Computed values

4H-tin disulfide, at p = 8 GPa; r²SCAN+rVV10; cell volume per atom: 19.9 A^3/atom
Pt₄MgGa₅ intermetallic in Cm; DFT (PBEsol); cell volume per atom: 16.4 A^3/atom
Co₂PtNi₂Al₃ intermetallic in Pmm2; DFT (PBEsol); cell volume per atom: 11.8 A^3/atom
InGa4P2N2Sb in Cm, at 2.5 GPa; r2SCAN meta-GGA; cell volume per atom: 18.1 A^3/atom
titanium niobium nitride (TiNbN) in P4/nmm; DFT (PBEsol); cell volume per atom: 12.5 A^3/atom
calcium indium strontium chloride (CaIn₂SrCl₆) in R3; DFT (PBEsol); cell volume per atom: 30.9 A^3/atom
TiSiGe in Amm2, +1.5% biaxial strain in the (010) plane; CHGNet 0.3.0 (machine-learned potential); cell volume per atom: 15.3 A^3/atom
In₂Al₅P₃As₄ in R3m, at p = 4 GPa; MACE-MPA-0+D3(BJ) (machine-learned potential); cell volume per atom: 22.1 A^3/atom